Computed values

Ir2Ca5ICl (R3m); DFT-r2SCAN; relative area of the {001} form in the equilibrium morphology: 41 %
Co3Fe3B2Sb (P42/mcm); DFT-PBEsol; magnetization M: 1.0 Bohr magnetons per atom